{"formula": "FeIr2Co", "sg": "No. 59", "case": "-1% biaxial strain parallel to (001)", "xc": "DFT-PBEsol", "remark": "doubtful", "magnetic moment [μB per atom]": 0.57}
{"formula": "Fe8Zn", "sg": "No. 139", "xc": "DFT-r2SCAN", "magnetic moment [μB per atom]": 2.33}
{"formula": "TaMnGe", "sg": "No. 189", "xc": "DFT-PBEsol", "magnetic moment [μB per atom]": 0.23}
{"formula": "Rb2MoWCl12", "sg": "R-3m", "case": "+4.5% biaxial strain in the (0001) plane", "xc": "DFT-r2SCAN", "magnetic moment [μB per atom]": 0.12}
{"formula": "V3S4Se2", "sg": "No. 156", "xc": "DFT (LDA)", "magnetic moment [μB per atom]": 0.26}
{"formula": "MnGa2S4", "sg": "No. 164", "xc": "DFT (LDA)", "remark": "not the ground state", "magnetic moment [μB per atom]": 0.69}
{"formula": "Sr2Fe3O5", "sg": "No. 65", "case": "ferromagnetic configuration", "xc": "DFT-r2SCAN", "magnetic moment [μB per atom]": 1.12}
{"formula": "Np2Te5", "sg": "P42/nmc", "case": "+1.5% uniaxial strain along [110], other dimensions held", "xc": "DFT-HSE06", "magnetic moment [μB per atom]": 0.99}
{"formula": "MgPt2Ni", "sg": "No. 123", "case": "ferromagnetic configuration", "xc": "PBEsol+SOC", "magnetic moment [μB per atom]": 0.14}
{"formula": "CrPt2Cd", "sg": "No. 123", "case": "+2.4% strain along the [110] axis, no transverse cell relaxation", "xc": "DFT-HSE06", "magnetic moment [μB per atom]": 0.00}
{"formula": "Fe4CoSn2", "sg": "No. 166", "case": "at 6 GPa", "xc": "SCAN+rVV10", "magnetic moment [μB per atom]": 1.64}
{"formula": "Sr2CrTaO6", "sg": "No. 225", "case": "AFM, alternating (111) planes", "xc": "r2SCAN0", "magnetic moment [μB per atom]": 0.00}
{"formula": "CsMnBiCl6", "sg": "P312", "xc": "DFT-PBEsol", "magnetic moment [μB per atom]": 0.56}
{"formula": "MnCoZn2", "sg": "No. 139", "case": "at 3 GPa", "xc": "PBEsol+SOC", "magnetic moment [μB per atom]": 1.12}
{"formula": "HfVPt2Se8", "sg": "No. 10", "case": "AFM, alternating (100) planes", "xc": "r2SCAN+D3(BJ)", "magnetic moment [μB per atom]": 0.00}
{"formula": "Ti2MnFe", "sg": "No. 221", "xc": "DFT (LDA)", "magnetic moment [μB per atom]": 0.08}
{"formula": "MoVTe4", "sg": "No. 164", "case": "-1% biaxial strain parallel to (0001)", "xc": "r2SCAN+rVV10", "magnetic moment [μB per atom]": 0.17}
{"formula": "Eu2O2S", "sg": "No. 164", "xc": "DFT-HSE06", "magnetic moment [μB per atom]": 2.40}
{"formula": "Ti2Nb2CrN5", "sg": "No. 166", "case": "R-3m ordered phase, 43% dissimilar pairs", "xc": "DFT-PBEsol", "magnetic moment [μB per atom]": 0.20}
{"formula": "Fe4MnCoPt4Ni2", "sg": "No. 99", "xc": "DFT-r2SCAN", "magnetic moment [μB per atom]": 1.78}
{"formula": "La2CuN3", "sg": "Immm", "case": "+2.4% biaxial strain in the (100) plane", "xc": "DFT-r2SCAN", "magnetic moment [μB per atom]": 0.06}
{"formula": "Mn3Si", "sg": "Fm-3m", "case": "-0.5% biaxial strain in the (001) plane", "xc": "DFT-PBEsol", "remark": "doubtful", "magnetic moment [μB per atom]": 0.27}
{"formula": "VTl2F4", "sg": "No. 139", "case": "-2% biaxial strain parallel to (110)", "xc": "DFT-r2SCAN", "magnetic moment [μB per atom]": 0.43}
{"formula": "ordered TiS0.75Se0.25Te", "sg": "No. 156", "case": "constrained to the Mo4S3SeTe4 lattice", "xc": "r2SCAN+rVV10", "magnetic moment [μB per atom]": 0.15}
{"formula": "Ti2IrCo", "sg": "No. 166", "xc": "vdW-DF", "magnetic moment [μB per atom]": 0.00}
{"formula": "Ta4Cr3C7", "sg": "No. 146", "case": "120° magnetically ordered state", "xc": "DFT-PBEsol", "magnetic moment [μB per atom]": 0.00}
{"formula": "Bi2RuAlO6", "sg": "R-3", "case": "+1.5% biaxial strain in the (0001) plane, other dimensions held", "xc": "revTPSS", "magnetic moment [μB per atom]": 0.10}
{"formula": "C6H23N3NiO7Te", "sg": "No. 2", "xc": "PBEsol+SOC", "magnetic moment [μB per atom]": 0.05}
{"formula": "FePt2Zn", "sg": "No. 123", "case": "+2.4% (001) biaxial strain, out-of-plane dimension fixed", "xc": "SOGGA", "magnetic moment [μB per atom]": 0.88}
{"formula": "MnSn4", "sg": "No. 69", "xc": "WC", "magnetic moment [μB per atom]": 0.00}
{"formula": "D019 Co3Pt", "sg": "No. 194", "case": "120° magnetically ordered state", "xc": "WC", "magnetic moment [μB per atom]": 0.00}
{"formula": "GdCo2Ge2", "sg": "I4/mmm", "case": "+1.5% shear strain between [001] and [100]", "xc": "PBEsol+SOC", "magnetic moment [μB per atom]": 0.00}